harmonic transition-state theory on RPBE//rev-vdW-DF2 run on AlH₂I* → AlH₂* + I* on Mo(110) finished: log10 of the backward rate constant in s⁻¹ (300 °C, per site at unit coverages) = 9.6, log10 of the reaction probability per collision from the gas (300 °C) = 0.0